Simulation summary

diamond cubic Si [Fd-3m], Pt on Si's site next to Sn on Si's site, net spin 0 μB at charge 0 and 1 μB at charge -1 by r2SCAN (remark: the spin is unsure; such values missed their lab check) => lattice relaxation energy in charge state 0, starting from the relaxed structure of charge state -1 0.10 eV, Huang–Rhys factor in charge state 0, starting from the geometry of charge state -1 5.6, effective vibrational quantum ħΩ at charge 0 along the generalized coordinate Q between charge states 0 and -1 18 meV, lattice relaxation energy in charge state -1, starting from the relaxed structure of charge state 0 0.09 eV, Huang–Rhys factor in charge state -1, starting from the geometry of charge state 0 5.0, effective vibrational quantum ħΩ at charge -1 along the generalized coordinate Q between charge states 0 and -1 18 meV
GaN, vacancy–B complex (V_Ga–B_Ga), net spin 2 μB at charge -1 and 1 μB at charge -2 by r2SCAN (remark: such values missed their lab check) => lattice relaxation energy in charge state -1, starting from the relaxed structure of charge state -2 0.34 eV, Huang–Rhys factor in charge state -1, starting from the geometry of charge state -2 7.5, effective vibrational quantum ħΩ at charge -1 along the generalized coordinate Q between charge states -1 and -2 33 meV, lattice relaxation energy in charge state -2, starting from the relaxed structure of charge state -1 0.39 eV, Huang–Rhys factor in charge state -2, starting from the geometry of charge state -1 8.2, effective vibrational quantum ħΩ at charge -2 along the generalized coordinate Q between charge states -1 and -2 38 meV
baddeleyite-type HfO₂, Sr-for-Hf substitution (Sr_Hf), net spin 2 μB at charge +2 and 1 μB at charge +1, in a metastable form at charge +1 by HISS (remark: such values missed their lab check) => lattice relaxation energy in charge state +2, starting from the relaxed structure of charge state +1 1.37 eV, Huang–Rhys factor in charge state +2, starting from the geometry of charge state +1 38, effective vibrational quantum ħΩ at charge +2 along the generalized coordinate Q between charge states +2 and +1 31 meV, lattice relaxation energy in charge state +1, starting from the relaxed structure of charge state +2 1.50 eV, Huang–Rhys factor in charge state +1, starting from the geometry of charge state +2 40, effective vibrational quantum ħΩ at charge +1 along the generalized coordinate Q between charge states +2 and +1 33 meV
4H-SiC, Be-for-C substitution (Be_C), on the quasi-cubic site of C, net spin 3 μB at charge +1 and 2 μB at charge 0 by r2SCAN (remark: one charge is never the lowest (negative U); the same atoms are lower as another defect; the spin is unsure; such values missed their lab check) => lattice relaxation energy in charge state +1, starting from the relaxed structure of charge state 0 0.41 eV, Huang–Rhys factor in charge state +1, starting from the geometry of charge state 0 7.4, effective vibrational quantum ħΩ at charge +1 along the generalized coordinate Q between charge states +1 and 0 47 meV, lattice relaxation energy in charge state 0, starting from the relaxed structure of charge state +1 0.42 eV, Huang–Rhys factor in charge state 0, starting from the geometry of charge state +1 7.6, effective vibrational quantum ħΩ at charge 0 along the generalized coordinate Q between charge states +1 and 0 48 meV
alpha-quartz SiO₂, Hg-for-Si substitution (Hg_Si), net spin 0 μB at charge 0 and 1 μB at charge -1, in a metastable form at charge -1 by DD-r²SCAN (remark: a lower electronic state was found; such values missed their lab check) => lattice relaxation energy in charge state 0, starting from the relaxed structure of charge state -1 3.96 eV, lattice relaxation energy in charge state -1, starting from the relaxed structure of charge state 0 5.35 eV
β-Si₃N₄, Ir interstitial defect (Irᵢ), net spin 1 μB at charge -2 and 0 μB at charge -3, in a metastable form at charge -3 by DD-r²SCAN (remark: one charge is never the lowest (negative U); such values missed their lab check) => lattice relaxation energy in charge state -2, starting from the relaxed structure of charge state -3 0.69 eV, Huang–Rhys factor in charge state -2, starting from the geometry of charge state -3 9.4, effective vibrational quantum ħΩ at charge -2 along the generalized coordinate Q between charge states -2 and -3 62 meV, lattice relaxation energy in charge state -3, starting from the relaxed structure of charge state -2 0.77 eV, Huang–Rhys factor in charge state -3, starting from the geometry of charge state -2 9.7, effective vibrational quantum ħΩ at charge -3 along the generalized coordinate Q between charge states -2 and -3 69 meV
α-Al2O3 [R-3c], P on O's site, net spin 0 μB at charge +3 and 1 μB at charge +2, in a metastable form at charge +2 by HISS (remark: it has rearranged away from the named sites; one charge is never the lowest (negative U); such values missed their lab check) => lattice relaxation energy in charge state +3, starting from the relaxed structure of charge state +2 1.58 eV, lattice relaxation energy in charge state +2, starting from the relaxed structure of charge state +3 2.06 eV
monoclinic ZrO2 [P21/c], Ru on Zr's site, net spin 0 μB at charge -2 and 1 μB at charge -3 by HSE06 (remark: a lower electronic state was found; one charge is never the lowest (negative U); such values missed their lab check) => lattice relaxation energy in charge state -2, starting from the relaxed structure of charge state -3 2.33 eV